DFT results

Calculations on Y3TiO in Pm-3m, no. 221 (on the lattice of Y3ZrO) with SevenNet-l3i5 (machine-learned potential) yield a bulk modulus B0 of 69 GPa.

Calculations on Ru4Ni2Pd3 in Immm, no. 71 with MACE-MPA-0 (machine-learned potential) yield a bulk modulus B0 of 204 GPa.

With SevenNet-l3i5 (machine-learned potential), we obtain for Ag2Cu5 in I4/mmm (started as I4/mmm) a bulk modulus B0 of 117 GPa.

Calculations on InAlO3 in P63/mmc, no. 194 with DFT-PBEsol yield a bulk modulus B0 of 197 GPa.

With DFT-PBEsol, we obtain for BaSrCo2Rh4In8 in P2/m, no. 10 a bulk modulus B0 of 74 GPa.

Calculations on CsNiF3 in Pm-3m, no. 221 with DFT-PBEsol (remark: not the ground state) yield a bulk modulus B0 of 81 GPa.

With PET-OMat-S (machine-learned potential), we obtain for V5Ru4Co in P4/mmm, no. 123 a bulk modulus B0 of 214 GPa.

With DFT-r2SCAN, we obtain for Ti6MoCu in Pmmm, no. 47 a bulk modulus B0 of 127 GPa.

With MACE-MPA-0 (machine-learned potential), we obtain for Cu2HgGa2S5 in Cm a bulk modulus B0 of 63 GPa.

With PET-MAD-S 1.6 (machine-learned potential), we obtain for Hf2TiBi in Cmcm, no. 63 a bulk modulus B0 of 83 GPa.

Calculations on PdPtBi2O8 in P2/m, no. 10 with PET-OMat-S (machine-learned potential) yield a bulk modulus B0 of 150 GPa.

With MACE-MPA-0 (machine-learned potential), we obtain for WOs2Ni in P4/mmm, no. 123 (on the lattice of WFe2Ni) a bulk modulus B0 of 756 GPa.

Calculations on RhAl in P213, no. 198 (on the lattice of PdAl) with DFT-PBEsol yield a bulk modulus B0 of 157 GPa.

Calculations on MgAl2PbO6 in R3, no. 146 (on the lattice of MgAl2GeO6) with MACE-MPA-0 (machine-learned potential) yield a bulk modulus B0 of 264 GPa.

Calculations on La2Ni17 in R-3m with PET-OMat-S (machine-learned potential) yield a bulk modulus B0 of 147 GPa.

With DFT-PBEsol, we obtain for CoPtF6 in P-31c, no. 163 a bulk modulus B0 of 69 GPa.

With Stillinger-Weber (force field), we obtain for Hg2Zn3SSe4 in R3m, no. 160 a bulk modulus B0 of 64 GPa.

Calculations on CaIrCoSi2 in F222 (F222 order) with MACE-MPA-0 (machine-learned potential) yield a bulk modulus B0 of 114 GPa.

With DFT-r2SCAN, we obtain for CdZn3Se2Te2 in Pmm2, no. 25 a bulk modulus B0 of 54 GPa.

With DFT (LDA), we obtain for Heusler TiFe2Sn in Fm-3m, no. 225 a bulk modulus B0 of 222 GPa.

Calculations on Cd5ZnS3Se3 in P3m1, no. 156 with Stillinger-Weber (force field) yield a bulk modulus B0 of 61 GPa.

With MACE-MPA-0 (machine-learned potential), we obtain for Ta5Ru in Cmmm, no. 65 a bulk modulus B0 of 244 GPa.

With DFT-PBEsol, we obtain for MgAu2In in Fm-3m, no. 225 a bulk modulus B0 of 103 GPa.

Calculations on HfNiSi2 in Cmcm with DFT-PBEsol yield a bulk modulus B0 of 175 GPa.

Calculations on RbTlSc2Se4 in P-6m2, no. 187 (on the lattice of RbTlSc2S4) with DFT-r2SCAN yield a bulk modulus B0 of 75 GPa.

Measurements on CuMoO4 (γ, P-1) find a bulk modulus of 62 GPa (second-order Birch-Murnaghan fit, B' fixed at 4, high-pressure powder XRD). With rVV10, we obtain for CuMoO4 in C2/c a bulk modulus B0 of 65 GPa.

With DFT-PBEsol, we obtain for Tl2NiCl5 in I4mm, no. 107 a bulk modulus B0 of 18 GPa.

With MACE-MPA-0 (machine-learned potential), we obtain for TaNbO5 in P4/nmm, no. 129 a bulk modulus B0 of 94 GPa.

Calculations on Ta4InSnC2 in P-6m2 with DFT-HSE06 yield a bulk modulus B0 of 191 GPa.

With DFT-PBEsol, we obtain for LiZrIrSn in F-43m a bulk modulus B0 of 152 GPa.

Experimentally, YS (Fm-3m) has a bulk modulus of 93 GPa. With vdW-DF3-opt1, we obtain for rock-salt YS a bulk modulus B0 of 103 GPa.

With DFT-PBEsol, we obtain for Ag2MgZrSeS3 in Pm a bulk modulus B0 of 45 GPa.